First-principles data

rutile TiO2 with 2 Al for Ti and 1 O vacancy in 16 formula units (lowest arrangement found, (110) film clamped to the lattice of RuO2, space group Cm, the ideal rutile cell's axes a ≤ b, single domain at 0 K and fixed strain) was studied in r2SCAN+rVV10 with PBEsol's Born charges and ε∞ (remark: this method missed its lab check; the rutile cell can't hold a distortion that may lower it; for one orientation of the dopants; the cell is polar, so this may be a frozen ferroelectric's response; undoped rutile TiO2 comes out much too soft), where its smallest eigenvalue of the static dielectric tensor equals 63.1, its intermediate principal component of the diagonalized static dielectric tensor equals 64.8 and its static relative permittivity ε_r (maximum principal value) equals 78.8. rutile TiO2 with 4 Te for Ti in 8 formula units (one quasi-random cell, stress-free, space group P1, the ideal rutile cell's axes a ≤ b, single domain at 0 K and fixed strain) was studied in DFT (LDA) (remark: the same calculation in r2SCAN+rVV10 missed its lab check; functionals give different forms of the rutile cell; the cell is polar, so this may be a frozen ferroelectric's response; undoped rutile TiO2 comes out much too soft), where its smallest eigenvalue of the static dielectric tensor equals 24.2, its intermediate principal component of the diagonalized static dielectric tensor equals 39.6 and its static relative permittivity ε_r (maximum principal value) equals 65.4. a (001) superlattice of rutile TiO2 and HfO2 (7 and 1 cation planes in turn, stress-free, space group Pmna, the ideal rutile cell's axes a ≤ b, single domain at 0 K and fixed strain) was studied in r2SCAN+rVV10 with PBEsol's Born charges and ε∞ (remark: this method missed its lab check; undoped rutile TiO2 comes out much too soft), where its smallest eigenvalue of the static dielectric tensor equals 147, its intermediate principal component of the diagonalized static dielectric tensor equals 157 and its static relative permittivity ε_r (maximum principal value) equals 259. Within r2SCAN+rVV10 with PBEsol's Born charges and ε∞, (Sc, Ta) co-doped anatase TiO2 (2 Sc_Ti + 2 Ta_Ti in 8 f.u.) (lowest-energy config. found, stress = 0, SG P-1, ideal anatase axes, a ≤ b, single domain, const. strain, T = 0 K) (remark: this method missed its lab check) is found to have a smallest eigenvalue of the static dielectric tensor of 17.1, an intermediate principal component of the diagonalized static dielectric tensor of 50.5 and a static relative permittivity ε_r (maximum principal value) of 56.6.